Simulation summary

Ba3ZrPb2O9 (P-3m1, no. 164) (in the Ba3ZrSn2O9 lattice) was studied in r²SCAN, where its electron effective mass equals 0.28 electron masses.
In4Cl3Br (P4/mmm) (at 3 GPa) was studied in PBEsol (remark: doubtful), where its electron effective mass equals 0.09 electron masses.
Within PBE, rock-salt MgS (Fm-3m) (-1% biaxial strain in the (001) plane) is found to have an electron effective mass of 0.34 electron masses.
Sb2Se3 (Pnma, no. 62) was studied in LDA (remark: doubtful), where its electron effective mass equals 0.49 electron masses. In the lab, it shows an electron mass of 2.2 m_e.
Na2La2Zr3O10 (I4/mmm, no. 139) (in the Na2La2Ti3O10 lattice) was studied in PBEsol, where its electron effective mass equals 0.54 electron masses.
KLi6BiO6 (R-3m, no. 166) (+1.5% strain along [1-100], no Poisson relaxation) was studied in PBE+D4, where its electron effective mass equals 0.49 electron masses.
Within rev-vdW-DF2, Sn2Ge2SSe3 (Pm) (remark: doubtful) is found to have an electron effective mass of 0.25 electron masses.
rock-salt CsF (Fm-3m) (at 3 GPa) was studied in WC, where its electron effective mass equals 0.58 electron masses.